First-principles data

When O vacancy with added N near the amorphous Al<sub>2</sub>O<sub>3</sub>/amorphous InGaZnO<sub>4</sub> interface (distance from interface 1 into the amorphous InGaZnO<sub>4</sub>: 2.4 Å) is calculated with HSE06 hybrid DFT (remark: one site in one model; this method missed its lab check), the isotropic N-14 hyperfine coupling of the atom with the most spin (charge state +2) is 39.2 MHz.
When outward migration of oxygen at Rh(111) (surface coverage of 10.6 O atoms per nm², 6 per supercell, most weakly adsorbed atom going from its most favorable site no deeper than 2.15 Å to its most favorable surface site, the rest left on the surface) is calculated with r²SCAN+rVV10 on rescaled rev-vdW-DF2 geometries (remark: not checked against measurements; the slab may have a lower magnetic state; the saddle leads to a state with a displaced host atom), the overall barrier (without zero-point energy) is 0.53 eV.